Calculated properties

otherwise H-passivated Ge(001)-2×1 surface, reaction C2H5* → H* + C2H4(g) (β-hydride elimination; the group's β H atom goes to the Ge atom that bore the alkyl) at the two atoms of one dimer (Ge-C2H5 and Ge-H), lateral cell area of 2.56 nm² / rev-vdW-DF2//r2SCAN+rVV10 (remark: not checked against measurements; a lower path may exist; other bonds change too) / barrier height: 3.04 eV / reverse barrier from the adsorbed products: 0.82 eV
a-Ga2O3 with interstitial O / HSE06 (relaxed in HSE06) (remark: a learned potential made the glass; not checked against measurements; a lower hop is often missed) / standard deviation over sites of the lowest single-hop barrier (charge -2, the spare oxide ion moves on): 0.42 eV
α-quartz GeO2, Y at the Ge position (Y_Ge), charge +2, spin 3/2, about C1 symmetry, nucleus: Ge with 4 O at 1.74 to 1.79 Å, 1.79 Å from the atom with the most spin / PBEsol on HSE06 geometries (remark: a lower, rearranged state exists; a state with opposed spins is lower; the ground state is unsure; the sign means little, as η is near 1) / ⁷³Ge NQCC (eQV_zz/h): 9.41 MHz
SiO2 on the (001) surface of relaxed Si0.25Ge0.75, Ge atom (bonded to 2 Si at 2.42 to 2.48 Å and 1 Ge at 2.51 Å; 0.0 Å from the defect's centre; 0.9 Å into the Si0.25Ge0.75 from the interface) at a Ge dangling bond (backed by two Si and one Ge) (charge -1; 0.9 Å into the Si0.25Ge0.75 from the interface) in a stack / DFT-HSE06 (remark: one small model of the interface; the alloy is an ordered stand-in) / ground-state intrinsic atomic orbital (IAO) charge on the germanium atom: -0.23 e
the reaction MoOCl3* → MoCl3* + O* on Mo(110) precovered with 3.6 C2H5 per nm², 1.12 nm² cell / r2SCAN+rVV10//rev-vdW-DF2 (remark: the same calculation in rev-vdW-DF2 missed its lab check on clean surfaces' barriers; it may split as it lands; the layer rearranges into a higher form than its reference, and a lower one may exist; only an estimate, as no saddle converged) / activation energy (Ea) relative to the adsorbed reactant state: 0.39 eV
bare NiAl(110), Cl atom (bonded to W, and to Al of the surface; Cl-W 2.43 Å, Cl-surface Al 2.34 Å; one of 2 alike) of intact adsorbed WOCl4, coverage 1.08 per nm² / PBEsol ΔSCF on r2SCAN+rVV10 geometries (remark: its lab check passed, but had no case like this; partly dissociated, with a bond stretched by over 18%) / binding energy of the Cl 2p3/2 photoemission line (zero at the Fermi level, calibrated using one measured line): 199.01 eV
clean (0001) surface of β-Si3N4, Zr atom (bonded to 4 N, and to 3 N of the surface) of intact adsorbed Zr(NMe2)4, adsorbate coverage of 0.67 per nm² / PBEsol ΔSCF on r2SCAN+rVV10 geometries (remark: not checked against measurements; the surface is metastable, as it has a lower form; partly dissociated, with a bond stretched by over 18%; less sure for a transition metal in a compound) / Zr 3d5/2 core-level shift vs. Zr bonded to 4 N in gas-phase Zr(NMe2)4: 1.79 eV
amorphous Zn2SiO4, reaction Si-O + HCl → Si-Cl + H-O of one molecule with one Si-O bond, at one 1.66 Å bond picked for a low transition state and for a low product, with the attacked Si bonded to 4 O, and the leaving O to 1 Si and 2 Zn at angles of 125° and 130° to the bond / PBE0-D3(BJ) on r2SCAN+rVV10 geometries (remark: a learned potential made the glass; the molecule splits at another bond first) / theoretical supercell band gap at Γ in the product state: 4.77 eV
amorphous In-Ga-Zn-O (In:Ga:Zn = 1:3:2), Ga atom (bonded to 4 O at 1.81 to 1.88 Å) (the 2nd highest in coupling of 3 such), quenched sample no. 6, free of defects / DFT-r2SCAN (remark: such values missed their lab check; a learned potential made the glass) / ⁷¹Ga QCC (C_Q): 15.2 MHz / asymmetry ηQ of the quadrupole coupling tensor: 0.57
HfO2(-111) (monoclinic, hydroxylated, 2.3 terminal OH nm⁻² + 2.3 bridging OH nm⁻²), C atom (bonded to 3 H and C; one of 4 alike) of intact adsorbed SiH2(NEt2)2, adsorbate coverage of 0.57 per nm² / PBEsol ΔSCF on r2SCAN+rVV10 geometries (remark: not checked against measurements) / C 1s core-level shift (CLS) relative to C bonded to 3 H and C in gas-phase SiH2(NEt2)2: -0.75 eV
hydroxylated m-ZrO2(-111) at a bridging OH coverage of 4.5 nm⁻², C atom (bonded to 3 H and C; one of 2 alike) of intact adsorbed Hf(MeCp)2Me(OMe), adsorbate coverage of 0.75 per nm² / PBEsol ΔSCF on r2SCAN+rVV10 geometries (remark: not checked against measurements) / core-level C 1s binding-energy shift (relative to C bonded to 3 H and C in gaseous Hf(MeCp)2Me(OMe)): -0.77 eV
Be-doped InSb (F-43m, 2.3×10²⁰ cm⁻³, 1.56% of In sites substituted), periodically arranged neutral dopants, cell fixed to the undoped r2SCAN+rVV10 one / DFT-r2SCAN (remark: not checked against measurements) / average linear lattice strain if the cell were allowed to relax: -0.241 % / linear lattice strain per unit dopant concentration: -10.69 Å^3 / theoretical strain-only band gap change ΔEg on doping: 0.044 eV
α-cristobalite SiO2(101) surface with 4.9 NH2/nm², reaction N-H* + WF6 → N-WF5* + HF (first ligand exchange), lateral cell size 1.63 nm² / HSE06-D3(BJ)//r2SCAN+rVV10 (remark: the surface is metastable, as it has a lower form) / theoretical E_gap (thin slab, incl. surface states, before reaction): 6.05 eV / E_HOMO (slab, vs. vacuum, before reaction): -6.70 eV / E_LUMO of the slab vs. vacuum (before the step): -0.64 eV / theoretical final-state band gap Eg of the thin slab (with surface states, without any gas-phase product): 2.93 eV / energy of the slab's highest occupied state with respect to vacuum after reaction and desorption of any gaseous byproduct: -7.15 eV / E_LUMO − E_vac of the slab after reaction, with any gaseous byproduct removed: -4.22 eV
amorphous ternary oxide containing gallium and zinc in a mole ratio of 1 to 2, Zn atom (bonded to 4 O; 3.95 Å from the defect) at interstitial H (charge -1; as H on metal; nearest metals Zn at 1.7 Å, Zn at 1.8 Å, Zn at 2.7 Å, Zn at 3.0 Å and Zn at 3.3 Å) / DFT-r2SCAN (remark: such values missed their lab check; a learned potential made the glass; usually not the lowest form at this charge; includes a lasting rearrangement of the glass) / ⁶⁷Zn NQCC (C_Q): -37.2 MHz / asymmetry ηQ of the quadrupole coupling tensor: 0.79
adsorbed Co monomer on Cu(100) with a quarter monolayer of Co alloyed into the top layer / DFT-PBEsol (remark: not checked against measurements; a lower route may have been missed; a lower site may have been missed; the added element's arrangement is assumed) / lowest-barrier direction's hop activation energy: 1.340 eV
HCOOH* on Rh(211) with C5H5 preadsorbed at 1.7 nm⁻², lateral cell area: 1.78 nm² / optB88-vdW//rev-vdW-DF2 (remark: the same calculation in rev-vdW-DF2 missed its lab check on clean surfaces; the search may have missed a lower arrangement of the layer) / E_ads (negative if bound): -1.03 eV
amorphous ternary oxide containing indium and zinc in a mole ratio of 2 to 1, Zn atom (bonded to 4 O; 2.69 Å from the defect) at interstitial H (charge -1; as a hydroxyl; nearest metals Zn at 2.5 Å, In at 2.6 Å, In at 2.6 Å, Zn at 2.7 Å and In at 2.9 Å) / DFT-r2SCAN (remark: such values missed their lab check; a learned potential made the glass; it may ionize in a larger cell; metals trap two of the electrons, and in HSE06 such forms are almost never as stable as charge +1; includes a lasting rearrangement of the glass) / ⁶⁷Zn NQCC (C_Q): 22.8 MHz / asymmetry ηQ of the quadrupole coupling tensor: 0.14
Si2H6* + I* → SiH3SiH2* + HI* on Si-terminated Mo3Si(110) with an I precoverage of 5.9 per nm², lateral cell area: 1.35 nm² / harmonic transition-state theory on r2SCAN+rVV10//rev-vdW-DF2 (remark: the same calculation in rev-vdW-DF2 missed its lab check on clean surfaces' barriers; it may split as it lands; the barrier may be too high, as the path starts above the reactants' lowest state; the layer rearranges into a higher form than its reference, and a lower one may exist) / common logarithm of the rate constant of the forward reaction in s⁻¹ per site, at 200 °C and unit coverages: -2.9 / common logarithm of the rate constant of the forward reaction in s⁻¹ per site, at 300 °C and unit coverages: -0.4 / common logarithm of the rate constant of the forward reaction in s⁻¹ per site, at 400 °C and unit coverages: 1.3
bare θ-TaN(0001), ending in Ta, ordered monolayer of the amine C12H27N (R-NH2 → RNH2*, R = dodecyl), 4.48 molecules per nm², 1 per cell / rev-vdW-DF2 (remark: this kind of calculation missed its lab check; such changes were mostly too negative) / coating-induced work function change: -2.84 eV
3C-SiC (F-43m), Fe at the C position (Fe_C), defect charge +3, 2S = 3, off-center Fe (vacancy-interstitial-like geometry), n_def = 1×10²⁰ cm⁻³, phonon-carrier scattering not included / HSE06 (partly with r2SCAN force constants) + T-matrix and Boltzmann transport (remark: the same calculation in r2SCAN missed its lab check on dopants that give free carriers; the defect's scattering is probably a little low; leaves out scattering by the defect's spin or reorientation; may not be converged in the phonon mesh; from a small supercell, whose images affect the defect strongly) / κ_lat at 300 K with the defect modeled as a pure force-constant perturbation: 208 W/mK
amorphous ternary oxide containing gallium and zinc in a mole ratio of 2 to 1, Ga atom (bonded to 4 O; 3.59 Å from the defect) at an O vacancy holding two H (charge +2; as one H on metal and a hydroxyl; the missing O was bonded to 2 Ga and 1 Zn; nearest metals Ga at 1.8 Å, Ga at 1.9 Å, Zn at 3.2 Å, Ga at 3.4 Å and Ga at 3.5 Å) / HSE06 on r2SCAN geometries (remark: such values missed their lab check; a learned potential made the glass) / ⁷¹Ga QCC (C_Q): 5.9 MHz
amorphous In-Ga-Zn-O (In:Ga:Zn = 3:1:1), O atom (bonded to 1 In and 2 Ga; 2.69 Å from the defect) at an O vacancy holding one H (charge +1; as H on metal; the missing O was bonded to 2 In, 1 Ga and 1 Zn; nearest metals Ga at 1.8 Å, Zn at 2.3 Å, In at 2.6 Å, In at 2.9 Å and In at 3.1 Å) / HSE06 on r2SCAN geometries (remark: such values missed their lab check; a learned potential made the glass) / ¹⁷O quadrupole coupling constant (C_Q): 5.11 MHz
the reactant complex of the gas-phase ligand exchange BHBr2 + BH3 → BH2Br + BH2Br, singlet / ωB97X-D3(BJ) / r(B–Br) of the scissile bond: 1.93 angstrom / Mayer bond order of the B–Br bond broken in the reaction: 1.29 / r(B–H) of the scissile bond: 1.31 angstrom / Mayer bond order of the B–H bond broken in the reaction: 0.47 / d(B–H) for the bond formed by the reaction: 1.34 angstrom / B-H MBO (bond formed on reaction): 0.47
amorphous ternary oxide containing indium and zinc in a mole ratio of 1 to 2, Zn atom (bonded to 4 O; 3.59 Å from the defect) at interstitial H (charge -1; as a hydroxyl; nearest metals Zn at 2.3 Å, Zn at 2.4 Å, In at 2.8 Å, Zn at 3.0 Å and In at 3.0 Å) / DFT-r2SCAN (remark: such values missed their lab check; a learned potential made the glass; it may ionize in a larger cell; metals trap two of the electrons, and in HSE06 such forms are almost never as stable as charge +1) / ⁶⁷Zn NQCC (C_Q): 8.4 MHz / asymmetry ηQ of the quadrupole coupling tensor: 0.75
normal Zr-O bond at the orthorhombic Hf0.5Zr0.5O2(100)/amorphous SiO2 interface, 0.6 Å into the orthorhombic Hf0.5Zr0.5O2 from interface 1, total charge 0, reaction: Zr-O + H2O → Zr-OH + H-O / r2SCAN+rVV10 (remark: one path at one site in one model; a route with other bond changes is lower; not checked against measurements) / forward energy barrier: 0.29 eV / reverse reaction barrier: 0.65 eV
the reaction HCOOH* + Cl* → HCOO* + HCl* on Ir(111) precovered with 7.8 Cl per nm², 1.03 nm² cell / harmonic transition-state theory on rev-vdW-DF2 (remark: this method missed its lab check on clean surfaces' barriers; the search may have missed a lower arrangement of the layer) / common logarithm of the rate constant of the forward reaction in s⁻¹ per site, at 200 °C and unit coverages: 3.9 / common logarithm of the rate constant of the forward reaction in s⁻¹ per site, at 300 °C and unit coverages: 4.9 / common logarithm of the rate constant of the forward reaction in s⁻¹ per site, at 400 °C and unit coverages: 5.6 / base-10 logarithm of the per-site reverse rate constant in s⁻¹ at 300 °C and unit coverages: 6.7
H-terminated Si0.5Ge0.5(100)-(2×1) with one H per dimer atom, etch step (*Ge)(*Si)GeF2 + HF(g) + H2O(g) → (*Si)GeF3 + *GeH + H2O(g) (HF breaking the Ge-Ge back bond, with H2O as the proton's relay; once the site has reacted with 1 HF), Ge with initial-state bonds to F at 1.75 and 1.77 Å, to Si at 2.39 Å and to Ge at 2.42 Å, 2.42 Å bond cleaving, in a 1.22 nm² cell / r2SCAN+rVV10 (remark: not checked against measurements; one random arrangement of the alloy) / co-adsorption energy of the two reactant molecules (negative if bound): -1.03 eV / reaction energy ΔEr (free reactants → free products): -0.07 eV / adsorbed product complex energy with respect to the isolated reactants: -0.46 eV / E_des of the gaseous product: 0.39 eV
zinc-blende CdS (F-43m), Bi at the S position (Bi_S), using elemental reference phases for the atomic chemical potentials / rev-vdW-DF2 with HSE06 band edges (remark: not checked against measurements) / midgap formation energy: 3.11 eV / favoured charge state with the Fermi energy at the middle of the band gap: 0.00 e
amorphous ternary oxide containing indium and gallium in a mole ratio of 2 to 1, Ga atom (bonded to 4 O and 1 H; to 4 O without the defect; 1.76 Å from the defect) at an O vacancy holding two H (charge +2; as one H on metal and a hydroxyl; the missing O was bonded to 2 In and 2 Ga; nearest metals Ga at 1.8 Å, Ga at 1.9 Å, In at 2.7 Å, In at 3.2 Å and Ga at 3.5 Å) / LAK on r2SCAN geometries (remark: such values missed their lab check; a learned potential made the glass; includes a lasting rearrangement of the glass) / ⁷¹Ga QCC (C_Q): 14.7 MHz
H–Si(100)(2×1) with one Si–H bond per dimer atom, band of the C-O stretch of O bonded to C and Ir (mixed with the C-C stretch of CH bonded to two C; the higher in wavenumber of 2 such; 2 modes per cell) at the reacting site after the step Si-H* + Ir(acac)3 → Si-Ir(acac)2* + Hacac, A_cell = 1.2 nm² / DFT-PBEsol (remark: not checked against measurements; the product may have lower forms) / IR intensity per cell with the field normal to the surface: 25 km/mol
amorphous ternary oxide containing indium and gallium in a mole ratio of 1 to 5, O atom (bonded to 1 In and 2 Ga at 1.83 to 2.25 Å), quenched sample no. 6, free of defects / HSE06 on r2SCAN geometries (remark: such values missed their lab check; a learned potential made the glass) / ¹⁷O quadrupole coupling constant (C_Q): -5.17 MHz
bare GaN(10-10), C atom (in CH3; bonded to 3 H, and to Ga of the surface; one of 2 alike) of reacted GaMe3 (split into CH3Ga (on Ga and N) and 2 × CH3 (on Ga)), coverage 1.01 per nm² / r2SCAN+rVV10 (remark: other products may be lower) / carbon–hydrogen bond length: 1.09 angstrom / bond length between adsorbate C and surface Ga: 1.97 angstrom / perpendicular height above the outermost heavy atom of the adsorbate-free substrate: 2.0 angstrom